Simulation summary

compound & space group & system & method & remark & result \\
\hline
InGa3Se4 & P3m1 & Zn substituting for Ga (site 2 of 3), 1 in 12 & PBE+D3(BJ) & - & lattice constant a 3.856 Å; lattice constant c 15.75 Å; mean distance from the doped site to its 4 nearest neighbours 2.453 Å; change in volume per atom -0.993 % \\
Cu5Zn & P-3m1 & (10-10) face, 6.6-Å-thick slab & PBEsol & - & work function 4.57 eV \\
Bi2SbTe3 & P3m1 & neutral vacancy on the tellurium sublattice (V_Te) (site 3 of 6), 36 atoms/cell & PBE+D3(BJ) & - & mean outward shift of the defect site's first shell of neighbours -0.184 Å; largest shift of a host atom 0.299 Å \\
rock salt NdO & - & (001) face, 5.0-Å-thick slab & PBE & - & mean distance to the nearest neighbour 2.421 Å; distance between the film's outermost nuclei 2.466 Å; shortest distance between two atoms 2.421 Å \\
Al4Se3S & P3m1 & neutral Cu interstitial, 32-atom cell, from the pure elements & PBE+D3(BJ) & - & defect formation energy 1.02 eV \\
Mo2S3Se & P3m1 & neutral vacancy on the molybdenum sublattice (V_Mo) (next to 6 S), 24-atom supercell, elemental reference states & LDA & doubtful: it includes the strain energy of another functional's geometry & defect formation energy 7.11 eV \\
delta′-NbN & P63/mmc & Cl substituting for N, 1 in 18 & LAK & - & density of states within about 0.4 eV of the Fermi level 0.162 states/eV per atom \\
AlGaO6Ti2 & R3 & - & LAK & - & density of states within about 0.4 eV of the Fermi level 0.482 states/eV per atom; spin polarisation near the Fermi level 99.95 %; largest spin moment on one atom 0.926 μB \\
Cu4Na2S3 & C2/m & neutral vacancy on the sodium sublattice (V_Na) (13-fold site), 36-atom supercell, elemental reference states & r2SCAN & - & defect formation energy 1.88 eV \\
GeSiTi & C2/c & (001) face, 8.6-Å-thick slab & MACE-MPA-0 (machine-learned potential) & - & surface energy 1.48 J/m² \\
CdMgTe2 & P3m1 & (11-20) face, 11.4-Å-thick slab & HSE06@PBE & - & computed smallest direct gap 2.680 eV \\
LiLu2Pt & Fm-3m & (110) face, 4.8-Å-thick slab & r2SCAN & - & density of states within about 0.2 eV of the Fermi level 1.075 states/eV per atom \\
β-B2Mo & R-3m & (11-20) face, 9.1-Å-thick slab & PBE & - & surface energy 3.03 J/m² \\
Cd2IP & P3m1 & (11-20) face, 4.3-Å-thick slab & PBEsol & - & surface energy 0.21 J/m² \\
thenardite (Na2O4S) & - & (010) face, 9.8-Å-thick slab & LDA & doubtful: it includes the strain energy of another functional's geometry & surface energy 0.63 J/m² \\
Al4PdZn & I222 & with -1.2% equibiaxial strain applied parallel to (100) & AM05 & - & density of states within about 0.4 eV of the Fermi level 0.347 states/eV per atom \\
Ge2S5Sc2 & - & free-standing 2D crystal & LAK & - & ionization potential 6.33 eV \\
Ge2PbSi & Pmn21 & (100) face, 6.3-Å-thick slab & PBE & - & work function 4.15 eV \\
Ca2SSe & P4/mmm & - & LDA & - & computed band gap 1.92 eV \\
InB2P3 & Imm2 & (100) surface, 5.1 Å film & PBEsol & - & surface energy 1.06 J/m² \\
Cd4S3Te & P3m1 & - & Stillinger-Weber (force field) & - & volume 26.9 Å³ per atom \\
B2FeNi & Pmn21 & (100) face, 4.6-Å-thick slab & PET-OMat-S (machine-learned potential) & - & surface energy 2.79 J/m² \\
Sn2Ge5Si5 & P3m1 & neutral Ge vacancy (site 5 of 5), 36-atom cell, from the pure elements & AM05 & doubtful: it includes the strain energy of another functional's geometry & defect formation energy 3.25 eV \\
IrPd2 & Cmmm & (010) face, 17.4-Å-thick slab & PBE & - & density of states within about 0.2 eV of the Fermi level 1.669 states/eV per atom \\
C4HfSi2Ti & P3m1 & - & MACE-MPA-0+D3(BJ) (machine-learned potential) & - & volume 12.3 Å³ per atom \\
MgTe2Zn & R3m & (11-20) face, 6.6-Å-thick slab & PBE0@PBE & - & electron affinity 3.04 eV \\
cubic CsSrCl3 & Pm-3m & - & r2SCAN & doubtful & hole mass (harmonic mean over directions) 2.160 m_e \\
FeMn & Pm-3m & - & MS2 & - & mean Fermi velocity 2.506 10⁵ m/s; spin polarisation near the Fermi level -43.66 %; largest spin moment on one atom 3.122 μB \\
Cd2SSe & R-3m & neutral hydrogen interstitial defect (H_i), 28-atom supercell, elemental reference states & r2SCAN & - & defect formation energy 0.87 eV \\
AsPRb6 & P-6m2 & (11-20) face, 15.3-Å-thick slab & PBE & - & surface energy 0.18 J/m² \\
CSi7 & P-1 & nitrogen at the carbon position (N_C), sublattice concentration 1/4 & r2SCAN & - & density of states within about 0.4 eV of the Fermi level 0.113 states/eV per atom \\
NbTeSe & - & sheet & LDA & doubtful & work function 5.20 eV \\